When Sc$_9$Bi$_3$C$_2$N (space group P$\bar{3}$m1) is calculated with PET-OMat-S (machine-learned potential), the transverse sound velocity v$_t$ of the polycrystalline aggregate is 2.988 km s⁻¹ and the θ$_D$ from the mean sound velocity is 370.8 K.

We ran PET-OMAD-S (machine-learned potential) on Sr$_2$LaIr$_6$Si$_6$ (space group Fmmm) and found that its transverse sound velocity v$_t$ of the polycrystalline aggregate is 2.981 km s⁻¹ and its θ$_D$ from the mean sound velocity is 378.8 K.